Simulation summary

| crystal | system | method | remark | result |
|---|---|---|---|---|
| (CH₃)₃CNH₂* dissociation to CH₃C(CH₂)(CH₃)NH₂* + H* on O/Mo(110) with 10.7 O atoms/nm² | lateral cell area: 1.12 nm² | harmonic transition-state theory on r2SCAN+rVV10//rev-vdW-DF2 | the same calculation in rev-vdW-DF2 missed its lab check on clean surfaces' barriers; the layer has a lower arrangement that the search missed; the layer rearranges into a higher form than its reference, and a lower one may exist; may be too fast, as any rise to the separated fragments isn't counted | log10 of the forward rate constant in s⁻¹ at 200 °C 3.2; log10 of the forward rate constant in s⁻¹ at 300 °C 4.8; log10 of the forward rate constant in s⁻¹ at 400 °C 5.9 |
| reaction Sc(Me-amd)Cp2* → Sc(cyclo[CCHCHCHCH])(Me-amd)(Cp)* + H* on Al/Sc-terminated Al3Sc(111) precovered with 6.9 CH3 per nm² | 2.03 nm² cell, Me-amd: N,N'-dimethylacetamidinate | harmonic transition-state theory on optB88-vdW//rev-vdW-DF2 | the same calculation in rev-vdW-DF2 missed its lab check on clean surfaces' barriers; may be too fast, as any rise to the separated fragments isn't counted | log10 of the forward rate constant in s⁻¹ at 200 °C -6.6; log10 of the forward rate constant in s⁻¹ at 300 °C -3.2; log10 of the forward rate constant in s⁻¹ at 400 °C -0.8; base-10 logarithm of the reaction probability per incident gas molecule at 300 °C, if not blocked by the layer -14.5 |
| the reaction SiH3N(CH3)2* → N(CH3)2* + SiH3* on Co/Si-terminated CoSi(100) precovered with 13.7 Si per nm² | 1.17 nm² cell | harmonic transition-state theory on optB88-vdW//rev-vdW-DF2 | the same calculation in rev-vdW-DF2 missed its lab check on clean surfaces' barriers; may be too fast, as any rise to the separated fragments isn't counted | log10 of the forward rate constant in s⁻¹ at 200 °C 7.7; log10 of the forward rate constant in s⁻¹ at 300 °C 8.6; log10 of the forward rate constant in s⁻¹ at 400 °C 9.2; log₁₀ of the surface reaction probability per collision from the gas phase at 300 °C -1.3 |
| reaction Ni(dmap)* → Ni(CH3N(CH3)CH2C(CH3)O)* + H* on Al-terminated Ni2Al3(10-11) | dmap: 1-dimethylamino-2-propoxide | harmonic transition-state theory on optB88-vdW//rev-vdW-DF2 | the same calculation in rev-vdW-DF2 missed its lab check on barriers | log10 of the forward rate constant in s⁻¹ at 200 °C -0.3; log10 of the forward rate constant in s⁻¹ at 300 °C 2.1; log10 of the forward rate constant in s⁻¹ at 400 °C 3.8; base-10 logarithm of the per-site reverse rate constant in s⁻¹ at 300 °C and unit coverages 4.0 |
| reaction Al(CH3CH(CH2)CH3)3* → Al(CH3CH(CH2)CH3)2* + CH3CH(CH2)CH3* on Al-terminated RuAl(100) precovered with 1.2 dmbd per nm² | 1.61 nm² cell, dmbd: 2,3-dimethylbutadiene | harmonic transition-state theory on rev-vdW-DF2 | this method missed its lab check on clean surfaces' barriers; may be too fast, as any rise to the separated fragments isn't counted | log10 of the forward rate constant in s⁻¹ at 200 °C -1.1; log10 of the forward rate constant in s⁻¹ at 300 °C 1.0; log10 of the forward rate constant in s⁻¹ at 400 °C 2.5 |
| reaction PH* → H* + P* on Al/Cu-terminated θ-CuAl2(101) | - | harmonic transition-state theory on r2SCAN+rVV10//rev-vdW-DF2 | the same calculation in rev-vdW-DF2 missed its lab check on barriers | log10 of the forward rate constant in s⁻¹ at 200 °C 8.8; log10 of the forward rate constant in s⁻¹ at 300 °C 9.5; log10 of the forward rate constant in s⁻¹ at 400 °C 10.0; base-10 logarithm of the per-site reverse rate constant in s⁻¹ at 300 °C and unit coverages 6.6 |
| reaction AlH* → Al* + H* on Al-terminated D023-ZrAl3(110) | - | harmonic transition-state theory on rev-vdW-DF2 | this method missed its lab check on barriers | log10 of the forward rate constant in s⁻¹ at 200 °C 9.1; log10 of the forward rate constant in s⁻¹ at 300 °C 9.8; log10 of the forward rate constant in s⁻¹ at 400 °C 10.3; base-10 logarithm of the per-site reverse rate constant in s⁻¹ at 300 °C and unit coverages 8.1 |
| CCHCHC(ads) → CHCHC(ads) + C(ads) on hexagonal MoSi₂(101̄1) with Si termination | - | harmonic transition-state theory on r2SCAN+rVV10//rev-vdW-DF2 | the same calculation in rev-vdW-DF2 missed its lab check on barriers | log10 of the forward rate constant in s⁻¹ at 200 °C 0.0; log10 of the forward rate constant in s⁻¹ at 300 °C 2.4; log10 of the forward rate constant in s⁻¹ at 400 °C 4.1; base-10 logarithm of the per-site reverse rate constant in s⁻¹ at 300 °C and unit coverages -0.4 |
| CHCHNCH* dissociation to CHCHN* + CH* on NiAl(100)-Al | - | harmonic transition-state theory on optB88-vdW//rev-vdW-DF2 | the same calculation in rev-vdW-DF2 missed its lab check on barriers | log10 of the forward rate constant in s⁻¹ at 200 °C 7.0; log10 of the forward rate constant in s⁻¹ at 300 °C 8.1; log10 of the forward rate constant in s⁻¹ at 400 °C 8.9; base-10 logarithm of the per-site reverse rate constant in s⁻¹ at 300 °C and unit coverages -2.9 |
| reaction Rh(acac)(cod)* + O* → Rh(CH3C(O)CHC(CH2)O)(cod)* + OH* on Rh(111) precovered with 5.1 O per nm² | 1.57 nm² cell, acac: acetylacetonate, cod: 1,5-cyclooctadiene | harmonic transition-state theory on rev-vdW-DF2 | this method missed its lab check on clean surfaces' barriers; may be too fast, as any rise to the separated fragments isn't counted | 200 °C forward rate constant per site at unit coverages, log10(k/s⁻¹) 6.0; 300 °C forward rate constant per site at unit coverages, log10(k/s⁻¹) 7.1; 400 °C forward rate constant per site at unit coverages, log10(k/s⁻¹) 8.0 |
| reaction Ru(acac)3* + O* → Ru(CH3C(O)CHC(CH2)O)(acac)2* + OH* on Ru(10-15) precovered with 5.9 O per nm² | 1.69 nm² cell, acac: acetylacetonate | harmonic transition-state theory on rev-vdW-DF2 | this method missed its lab check on clean surfaces' barriers; the layer rearranges into a higher form than its reference, and a lower one may exist; the search may have missed a lower arrangement of the layer; may be too fast, as any rise to the separated fragments isn't counted | 200 °C forward rate constant per site at unit coverages, log10(k/s⁻¹) 2.7; 300 °C forward rate constant per site at unit coverages, log10(k/s⁻¹) 4.4; 400 °C forward rate constant per site at unit coverages, log10(k/s⁻¹) 5.7 |
| BH₂N(C(CH₃)(NCH₃))(CH₃)* → BHN(C(CH₃)(NCH₃))(CH₃)* + H* on the Co(0001) surface | - | harmonic transition-state theory on RPBE//rev-vdW-DF2 | a lower, chelated state may have been missed | log10 of the forward rate constant in s⁻¹ at 200 °C 7.4; log10 of the forward rate constant in s⁻¹ at 300 °C 8.4; log10 of the forward rate constant in s⁻¹ at 400 °C 9.1 |
| the reaction Rh(CH2CHCH2)* → Rh* + CH2CHCH2* on Si-terminated MnP-type RhSi(011) (axes b < a < c) precovered with 15.2 Si per nm² | 1.58 nm² cell | harmonic transition-state theory on r2SCAN+rVV10//rev-vdW-DF2 | the same calculation in rev-vdW-DF2 missed its lab check on clean surfaces' barriers; the saddle has no imaginary mode on a rigid slab; the surface itself rearranges | log10 of the forward rate constant in s⁻¹ at 200 °C 4.5; log10 of the forward rate constant in s⁻¹ at 300 °C 6.0; log10 of the forward rate constant in s⁻¹ at 400 °C 7.1; base-10 logarithm of the per-site reverse rate constant in s⁻¹ at 300 °C and unit coverages 6.2 |
| reaction Co(iPr-amd)* → Co(CH3CH(CH3)NC(CH2)NCH(CH3)CH3)* + H* on Co/Si-terminated CoSi2(110) | iPr-amd: N,N'-diisopropylacetamidinate | harmonic transition-state theory on r2SCAN+rVV10//rev-vdW-DF2 | the same calculation in rev-vdW-DF2 missed its lab check on barriers; a much lower path may exist | log10 of the forward rate constant in s⁻¹ at 200 °C -4.2; log10 of the forward rate constant in s⁻¹ at 300 °C -1.3; log10 of the forward rate constant in s⁻¹ at 400 °C 0.7; base-10 logarithm of the per-site reverse rate constant in s⁻¹ at 300 °C and unit coverages 1.5 |
| reaction HfH(cyclo[CCHCHCHCH])Cp(NH)Cl* → HfH(cyclo[CCHCHCHCH])Cp(NH)* + Cl* on Hf/N-terminated HfN(100) | - | harmonic transition-state theory on r2SCAN+rVV10//rev-vdW-DF2 | the same calculation in rev-vdW-DF2 missed its lab check on barriers | log10 of the forward rate constant in s⁻¹ at 200 °C 10.5; log10 of the forward rate constant in s⁻¹ at 300 °C 10.9; log10 of the forward rate constant in s⁻¹ at 400 °C 11.1; base-10 logarithm of the per-site reverse rate constant in s⁻¹ at 300 °C and unit coverages 9.0 |
| Al(C₂H₅)₃I* → Al(C₂H₅)₃* + I* on Al/Cu-terminated η2-CuAl(001) (axes b < c < a) | - | harmonic transition-state theory on r2SCAN+rVV10//rev-vdW-DF2 | the same calculation in rev-vdW-DF2 missed its lab check on barriers; only an estimate, as no saddle converged | log10 of the forward rate constant in s⁻¹ at 200 °C 6.2; log10 of the forward rate constant in s⁻¹ at 300 °C 7.4; log10 of the forward rate constant in s⁻¹ at 400 °C 8.3; base-10 logarithm of the per-site reverse rate constant in s⁻¹ at 300 °C and unit coverages 4.0 |
| loss of one O atom from adsorbed CO₂ to the Ir(211) surface, leaving CO* and O*, at an oxygen precoverage of 5.5 atoms per nm² | lateral cell area: 1.09 nm² | harmonic transition-state theory on r2SCAN+rVV10//rev-vdW-DF2 | the same calculation in rev-vdW-DF2 missed its lab check on clean surfaces' barriers | log10 of the forward rate constant in s⁻¹ at 200 °C 3.3; log10 of the forward rate constant in s⁻¹ at 300 °C 4.5; log10 of the forward rate constant in s⁻¹ at 400 °C 5.4; base-10 logarithm of the per-site reverse rate constant in s⁻¹ at 300 °C and unit coverages 5.6; base-10 logarithm of the reaction probability per incident gas molecule at 300 °C, if not blocked by the layer -6.4 |
| SiHCl₃* → SiCl₃* + H*, Ni/Si-terminated NiSi(111), 1.9 Me-amd nm⁻² precoverage | 1.54 nm² cell, Me-amd: N,N'-dimethylacetamidinate | harmonic transition-state theory on rev-vdW-DF2 | this method missed its lab check on clean surfaces' barriers; the layer rearranges into a higher form than its reference, and a lower one may exist; the search may have missed a lower arrangement of the layer; may be too fast, as any rise to the separated fragments isn't counted | log10 of the forward rate constant in s⁻¹ at 200 °C 6.7; log10 of the forward rate constant in s⁻¹ at 300 °C 7.7; log10 of the forward rate constant in s⁻¹ at 400 °C 8.3 |
| CHC(ads) → C2(ads) + H(ads) on NbSi₂(101̄2) (Si termination, Si precoverage 11.7 nm⁻²) | lateral cell area: 1.53 nm² | harmonic transition-state theory on rev-vdW-DF2 | this method missed its lab check on clean surfaces' barriers; the surface itself rearranges; the layer has a lower arrangement that the search missed; the barrier may be too high, as the path starts above the reactants' lowest state; a lower path, on which other bonds change too, may exist | log10 of the forward rate constant in s⁻¹ at 200 °C -5.3; log10 of the forward rate constant in s⁻¹ at 300 °C -1.9; log10 of the forward rate constant in s⁻¹ at 400 °C 0.5 |
| reaction H2* → 2 H* on Si-terminated PtSi(011) (axes b < a < c) precovered with 12.7 Pt per nm² | lateral cell area: 1.58 nm² | harmonic transition-state theory on RPBE//rev-vdW-DF2 | the surface itself rearranges; the layer rearranges into a lower form than its reference; it may split as it lands; the layer has a lower arrangement that the search missed; counts from the reactant's rearranged layer; the layer is metastable | log10 of the forward rate constant in s⁻¹ at 200 °C 13.0; log10 of the forward rate constant in s⁻¹ at 300 °C 13.1; log10 of the forward rate constant in s⁻¹ at 400 °C 13.1 |
| H₂O(ads) → OH(ads) + H(ads) on NiSi₂(111) (Si termination, Si precoverage 15.6 nm⁻²) | lateral cell area: 1.15 nm² | harmonic transition-state theory on r2SCAN+rVV10//rev-vdW-DF2 | the same calculation in rev-vdW-DF2 missed its lab check on clean surfaces' barriers; the surface itself rearranges | log10 of the forward rate constant in s⁻¹ at 200 °C 7.9; log10 of the forward rate constant in s⁻¹ at 300 °C 8.4; log10 of the forward rate constant in s⁻¹ at 400 °C 8.7; log₁₀ of the surface reaction probability per collision from the gas phase at 300 °C -4.2 |
| elementary step SiClCH₃* → CH₃* + SiCl* on Ti₅Si₃(0001) with mixed Si/Ti termination | - | harmonic transition-state theory on rev-vdW-DF2 | this method missed its lab check on barriers; the program warned about an electronic state | log10 of the forward rate constant in s⁻¹ at 200 °C 0.0; log10 of the forward rate constant in s⁻¹ at 300 °C 2.4; log10 of the forward rate constant in s⁻¹ at 400 °C 4.2; base-10 logarithm of the per-site reverse rate constant in s⁻¹ at 300 °C and unit coverages 0.3 |
| elementary step CH₃N(CH)CH₂* + * → CH₃N(CH)CH* + H* on Pt(111) | - | harmonic transition-state theory on RPBE//rev-vdW-DF2 | - | log10 of the forward rate constant in s⁻¹ at 200 °C 5.0; log10 of the forward rate constant in s⁻¹ at 300 °C 6.4; log10 of the forward rate constant in s⁻¹ at 400 °C 7.4; base-10 logarithm of the per-site reverse rate constant in s⁻¹ at 300 °C and unit coverages 6.9 |
| adsorbed CHCHCHC splitting into adsorbed C₂H₂ and CHC on the C54-TiSi₂(131) slab (Si/Ti-terminated, axes a < b < c) | - | harmonic transition-state theory on RPBE//rev-vdW-DF2 | - | log10 of the forward rate constant in s⁻¹ at 200 °C -7.2; log10 of the forward rate constant in s⁻¹ at 300 °C -3.6; log10 of the forward rate constant in s⁻¹ at 400 °C -1.1; base-10 logarithm of the per-site reverse rate constant in s⁻¹ at 300 °C and unit coverages -0.5 |
| AlH(CH₃)₂(ads) → Al(CH₃)₂(ads) + H(ads) on Al₃Ti(110) (Al termination, Al precoverage 17.1 nm⁻²) | lateral cell area: 1.4 nm² | harmonic transition-state theory on r2SCAN+rVV10//rev-vdW-DF2 | the same calculation in rev-vdW-DF2 missed its lab check on clean surfaces' barriers | log10 of the forward rate constant in s⁻¹ at 200 °C 8.1; log10 of the forward rate constant in s⁻¹ at 300 °C 8.8; log10 of the forward rate constant in s⁻¹ at 400 °C 9.4; base-10 logarithm of the per-site reverse rate constant in s⁻¹ at 300 °C and unit coverages 9.8; log₁₀ of the surface reaction probability per collision from the gas phase at 300 °C 0.0 |
| dissociation of SiH₂Cl₂* into SiH₂Cl* and Cl* on the Si-terminated (112) surface of tetragonal WSi₂ precovered with 14.5 Si/nm² | lateral cell area: 1.24 nm² | harmonic transition-state theory on optB88-vdW//rev-vdW-DF2 | the same calculation in rev-vdW-DF2 missed its lab check on clean surfaces' barriers; the surface itself rearranges; the layer rearranges into a lower form than its reference; an adsorbed state may be short-lived; the search may have missed a lower arrangement of the layer | log10 of the forward rate constant in s⁻¹ at 200 °C 5.9; log10 of the forward rate constant in s⁻¹ at 300 °C 7.0; log10 of the forward rate constant in s⁻¹ at 400 °C 7.7 |
| HfSi(210) surface reaction CO₂* → CO* + O* (Si-terminated slab, cell edges b < c < a) | - | harmonic transition-state theory on optB88-vdW//rev-vdW-DF2 | the same calculation in rev-vdW-DF2 missed its lab check on barriers | log10 of the forward rate constant in s⁻¹ at 200 °C 4.3; log10 of the forward rate constant in s⁻¹ at 300 °C 6.0; log10 of the forward rate constant in s⁻¹ at 400 °C 7.1; base-10 logarithm of the per-site reverse rate constant in s⁻¹ at 300 °C and unit coverages -4.2; log₁₀ of the surface reaction probability per collision from the gas phase at 300 °C 0.0 |
| surface decomposition of W(C₆H₆)* to W* + C₆H₆* over W(110) | - | harmonic transition-state theory on r2SCAN+rVV10//rev-vdW-DF2 | the same calculation in rev-vdW-DF2 missed its lab check on barriers; an adsorbate's ring lies on the surface, and has nearly left its metal | log10 of the forward rate constant in s⁻¹ at 200 °C 6.9; log10 of the forward rate constant in s⁻¹ at 300 °C 8.0; log10 of the forward rate constant in s⁻¹ at 400 °C 8.8 |
| SiH₂Cl₂* → SiHCl₂* + H* on the Sc/Si-terminated ScSi(010) surface (lattice constants c < a < b) | - | harmonic transition-state theory on r2SCAN+rVV10//rev-vdW-DF2 | the same calculation in rev-vdW-DF2 missed its lab check on barriers; a much lower path may exist; it probably has a faster way to split; DFT didn't follow the whole path; a reactant or product has no intact minimum | log10 of the forward rate constant in s⁻¹ at 200 °C -5.4; log10 of the forward rate constant in s⁻¹ at 300 °C -2.2; log10 of the forward rate constant in s⁻¹ at 400 °C 0.1; log₁₀ of the surface reaction probability per collision from the gas phase at 300 °C 0.0 |
| reaction Ta((CH3)3CN)(HN(CH3)2)N* → Ta((CH3)3CN)N* + HN(CH3)2* on N-terminated ε-TaN(10-11) | - | harmonic transition-state theory on r2SCAN+rVV10//rev-vdW-DF2 | the same calculation in rev-vdW-DF2 missed its lab check on barriers; the barrier may be far too high, as the path may not begin at the reactant's lowest pose; the saddle is mainly another motion than the bond's breaking | log10 of the forward rate constant in s⁻¹ at 200 °C -0.3; log10 of the forward rate constant in s⁻¹ at 300 °C 2.1; log10 of the forward rate constant in s⁻¹ at 400 °C 3.8; base-10 logarithm of the per-site reverse rate constant in s⁻¹ at 300 °C and unit coverages 2.1 |